Calculated properties

compound	space group	system	theory	remark	result
2,2,6,6-tetramethyl-3,5-heptanedione (enol) adsorbed on amorphous Si3N4 with 4.3 NH2 and 4.3 NH per nm²	-	coverage 0.43 per nm², reacted: 1 of its O on 1 Si, 1 of its C on 1 N, inserted into a surface bond, and in the surface 1 Si-N bond opened	ωB97M-V//r²SCAN+rVV10	not checked against measurements; one small patch, and a learned potential made the glass; the surface is metastable, as it has a lower form; other products may be lower	reaction energy for chemisorption from the gas, with reaction at the surface (negative = exothermic) -1.17 eV
polar orthorhombic (Pca21) Hf$_{0.5}$Zr$_{0.5}$O$_2$ with Ce on 6.25% of the cation sites	-	(111)-oriented film at -3% epitaxial strain, biaxial, one Hf$_{15}$Zr$_{15}$Ce$_2$O$_{64}$ special quasirandom structure, uniform switching through the t-phase	DFT (PBEsol)	the same calculation in r2SCAN+rVV10 missed its lab check; real films switch at far lower fields	intrinsic E$_c$ from the steepest slope of the path (forward) 12.9 MV/cm; E$_c$ (intrinsic, max. path slope, backward) 7.7 MV/cm
F on O's site in amorphous In-Ga-Zn oxide (In:Ga:Zn = 2:3:1)	-	at an O site originally bonded to Ga at 1.86 Å, Ga at 2.06 Å, In at 2.20 Å, In at 2.23 Å, Fermi level at the conduction band minimum, against ½F2 and ½O2	r2SCAN meta-GGA	a learned potential made the glass; not checked against measurements; one site in one model; in a larger cell the conduction band may take its electrons; includes a lasting rearrangement of the glass	charged-state formation energy (q = -1) 1.33 eV
saddle point for the gas-phase GeH$_4$ + Si$_2$H$_6$ → GeH$_3$SiH$_3$ + SiH$_4$ silylation reaction	-	on the singlet potential energy surface	ωB97X-D3(BJ)	-	incipient Si–H bond distance 1.62 angstrom; BO_Mayer(Si–H) of the forming bond 0.48
4H-SiC	P63mc	interstitial Fe, net spin 3 μB at charge +1 and 2 μB at charge 0, in a metastable form at charge +1	HISS + one-dimensional multiphonon theory with HSE06 coupling	from an extrapolated curve; other routes probably dominate; such values missed their lab check badly, and real capture can be far faster	direct multiphonon electron capture cross-section at 300 K, charge state +1 2.5e-19 cm²
bare Ru(0001) surface	-	reaction Ru(EtCp)(NC4H4) → Ru(EtCp)* + NC4H4* (Ru(EtCp)(NC4H4) = (ethylcyclopentadienyl)(pyrrolyl)ruthenium) at a full inhibitor layer of (dimethylamino)trimethylsilane (bound by SiMe3(NMe2) → SiC5H14N* + ½ H2; 1.9 per nm²), 1.57 nm² supercell, gas pressure 10 Pa	transition-state theory on rev-vdW-DF2//r²SCAN+rVV10	not checked against measurements; from a constrained structure, not a true saddle; the inhibitors move aside, over an unknown barrier; the product can fall back, so it assumes a further step that takes 1 s; the top may be a constrained point on the way into the layer; with estimated vibrations	log10 of the net rate per site in s⁻¹ at 150 °C, ignoring competing reactions -9.2; log10 of the net rate per site in s⁻¹ at 250 °C, ignoring competing reactions -10.0; log10 of the net rate per site in s⁻¹ at 350 °C, ignoring competing reactions -10.6
dipolar dissociation (DD) channel e⁻ + HfI$_2$ → I⁻ + [HfI]⁺ + e⁻ (gas phase)	-	-	B2GP-PLYP-D3(BJ)//ωB97X-D3(BJ)	not checked against measurements	thermodynamic energy threshold E$_{thr}$ at 0 K 7.77 eV
inward diffusion of N at the Mo(110) surface	-	the most weakly bound atom of an adsorbed layer of 5.3 N atoms/nm² (3 per cell), with the others left on the surface, from its most stable site up to 2.15 Å deep to that 2.15 to 4.3 Å deep	BEEF-vdW on rescaled rev-vdW-DF2 geometries	not checked against measurements	overall activation barrier E$_a$ (not ZPE-corrected) 1.48 eV
aqueous Si-O scission with OH⁻ as the etching species (SiF$_3$-OSiH$_3$ cluster for SiO$_2$)	-	3 extra explicit H2O, [etchant] = 1 M, associative pathway	r²SCAN-D4/SMD//B3LYP-D4	this method missed its lab check	G(TS4) − G(separated reactants) for Si-O cleavage at 25 °C -26.4 kJ/mol; G$_{rel}$ of the product complex (25 °C, reference: infinitely separated reactants) -65.9 kJ/mol
P21/c-Hf$_{0.5}$Zr$_{0.5}$O$_2$	-	coherent with the (001) plane of the polar phase at -2% biaxial strain, in its own most stable orientation, one SQS supercell (Hf$_{16}$Zr$_{16}$O$_{64}$)	r²SCAN+rVV10	-	beta angle of the monoclinic unit cell 98.0 deg; volume/cation 33.64 Å³; mean of the two in-plane normal stresses (positive in tension) -9.9 GPa
amorphous mixed oxide of indium, gallium and zinc in the atomic proportions 1:3:2	-	O atom (neighbours Ga at 1.84 Å (which has 3 O), Ga at 1.88 Å (4 O), Zn at 2.02 Å (4 O); 3.26 Å from the defect) at an O vacancy holding one H (charge 0; as H on metal; the missing O was bonded to 2 Ga and 1 Zn; nearest metals Zn at 1.4 Å, Ga at 1.9 Å, Ga at 2.3 Å, Zn at 3.1 Å and Zn at 3.7 Å)	HSE06 on r²SCAN geometries	not checked against measurements; a learned potential made the glass; this form is never the stable one in HSE06	isotropic ¹⁷O hyperfine constant a$_{iso}$ -34.0 MHz; ¹⁷O hyperfine tensor eigenvalue closest to zero -23.4 MHz; intermediate-magnitude ¹⁷O A-tensor principal component -23.8 MHz; largest-magnitude principal value of the ¹⁷O hyperfine tensor -54.9 MHz
Ga1 In1 O4 Zn1	P2/m, no. 10	nearest-neighbor N$_{O}$–Vac$_{O}$ pair, Ga and Zn ordered in rows, charge 0, spin 1/2, on the O site with 2 Ga and 2 Zn at a mean 1.99 Å and the O site with 2 Ga and 2 Zn at a mean 2.03 Å, about C1 symmetry, nucleus: O with 2 Ga at 1.88 to 2.07 Å and 2 Zn at 2.02 to 2.04 Å, 2.07 Å from the atom with the most spin	r²SCAN on HSE06 geometries	this charge is never the stable one	quadrupolar coupling constant χ of oxygen-17 1.85 MHz; integrated spin magnetization in the atom's Voronoi volume 0.062 electrons
the gas-phase dissociation InHBr → InBr + H	-	-	B2GP-PLYP-D3(BJ)//ωB97X-D3(BJ)	not checked against measurements	0 K bond dissociation energy 0.66 eV
rutile TiO2 with 1 Al for Ti and 1 V for Ti in 16 formula units	-	lowest arrangement found, stress-free, space group Cm, the ideal rutile cell's axes a ≤ b	DFT (PBEsol)	the same calculation in PBEsol on the r2SCAN+rVV10 structure missed its lab check	a-axis high-frequency permittivity ε$_∞$ 6.99; electronic dielectric constant ε$_∞$ along b 6.99; ε$_∞$ (E ∥ c) 8.23
surface reaction TaCl$_2$(ads) + H(ads) → TaCl(ads) + HCl(ads) on N-terminated ε-TaN(10$\bar{1}$1)	-	-	harmonic transition-state theory on optB88-vdW//rev-vdW-DF2	the same calculation in rev-vdW-DF2 missed its lab check on barriers; freeing the products takes more than this barrier; probably too high; only an estimate, as no saddle converged; a reactant or product has no intact minimum	log10 of the forward rate coefficient in s⁻¹ per surface site at 200 °C, for unit coverages of the reactants -15.9; log10 of the forward rate coefficient in s⁻¹ per surface site at 300 °C, for unit coverages of the reactants -10.4; log10 of the forward rate coefficient in s⁻¹ per surface site at 400 °C, for unit coverages of the reactants -6.5
amorphous In-Ga-Zn oxide (In:Ga:Zn = 3:1:1)	-	O atom (neighbours Zn at 1.85 Å (which has 4 O), In at 2.09 Å (5 O), In at 2.19 Å (4 O), Zn at 2.42 Å (4 O); 2.55 Å from the defect) at an O vacancy holding one H (charge +1; as H on metal; the missing O was bonded to 2 In and 1 Zn; nearest metals In at 1.9 Å, In at 2.2 Å, Zn at 3.0 Å, Ga at 3.2 Å and In at 3.7 Å)	LAK on r²SCAN geometries	such values missed their lab check; a learned potential made the glass; includes a lasting rearrangement of the glass	C_Q(¹⁷O) 3.75 MHz; asymmetry parameter of the nuclear quadrupole interaction 0.82
CF$_3$COF → CF$_3$CO + F (gas phase)	-	parent molecule: trifluoroacetyl fluoride	CCSD(T)//ωB97X-D3(BJ)	not checked against measurements	0 K bond dissociation energy 5.05 eV
wurtzite AlN with Ga on 8.33% of the cation sites and Y on 8.33% of the cation sites	-	stress-free, one quasi-random Al40Ga4Y4N48 cell	r²SCAN+rVV10	-	stiffened longitudinal acoustic velocity along c 9.81 km s⁻¹
B2 RuAl	Pm-3m	(111) top surface, current along [10-1], single crystal with fully diffuse surfaces	r²SCAN + a Boltzmann size-effect model	not checked against measurements; its bulk resistivity comes from a calculation that missed its lab check	295 K resistivity of a 5 nm-thick film 13.2 μΩ-cm; 295 K resistivity of a 10 nm-thick film 9.98 μΩ-cm; 295 K resistivity of a 20 nm-thick film 8.25 μΩ-cm
amorphous In-Ga mixed oxide with a molar In-to-Ga ratio of 3:1	-	O atom (bonded to 4 In; 3.49 Å from the defect) at interstitial H (charge -1; as a hydroxyl; nearest metals In at 2.6 Å, In at 2.6 Å, In at 3.2 Å, Ga at 3.2 Å and In at 3.3 Å)	HSE06 on r²SCAN geometries	such values missed their lab check; a learned potential made the glass; it may ionize in a larger cell; metals trap two of the electrons, and in HSE06 such forms are almost never as stable as charge +1	C_Q(¹⁷O) -1.75 MHz
amorphous HfO2 with 6.7 OH per nm²	-	reaction O-H* + Hf(MeCp)2Me(OMe) → O-Hf(MeCp)2Me* + MeOH (Hf(MeCp)2Me(OMe) = methoxo(methyl)bis(methylcyclopentadienyl)hafnium) at a full inhibitor layer of butanethiol (bound by BuSH + OH* → C4H9S* + H2O; 3.3 per nm²), 1.19 nm² cell	r²SCAN+rVV10	a surface atom is drawn up, over an unknown barrier; an unconfirmed saddle; one patch of a glass that a learned potential made	reacting H-O distance at the transition state (shorter of two) 1.10 angstrom; max of the two reacting H-O distances at the TS 1.34 angstrom; reacting Hf-O distance at the transition state (shorter of two) 2.18 angstrom; max of the two reacting Hf-O distances at the TS 2.37 angstrom
gas-phase electron-impact dissociative ionization e + SiH$_2$(SH) → SiH(SH)⁺ + H + 2e	-	-	PBE0-D3(BJ)//ωB97X-D3(BJ)	not checked against measurements	thermodynamic energy threshold E$_{thr}$ at 0 K 11.03 eV
tetragonal BaTiO$_3$	-	Y$_{Ba}$ center	r2SCAN meta-GGA	the perfect host is probably unstable at 0 K	Y–O nearest-neighbour bond length for charge +1 2.31 angstrom; Y displacement from the ideal lattice site, charge state +1 0.52 angstrom
amorphous In-Zn oxide (In:Zn = 1:1)	-	In atom (with a share of the trapped electrons; neighbours O at 2.17, 2.20, 2.21, 2.21 and 2.37 Å; nearest metal In at 2.87 Å; 4.89 Å from the defect) at interstitial H (charge -1; as a hydroxyl; nearest metals Zn at 2.5 Å, Zn at 2.6 Å, Zn at 2.7 Å, In at 2.8 Å and Zn at 3.0 Å)	LAK on r²SCAN geometries	such values missed their lab check, which had only other elements; a learned potential made the glass; it may ionize in a larger cell; metals trap two of the electrons, and in HSE06 such forms are almost never as stable as charge +1; includes a lasting rearrangement of the glass	indium-115 quadrupolar coupling C_Q 186 MHz; asymmetry parameter of the nuclear quadrupole interaction 0.26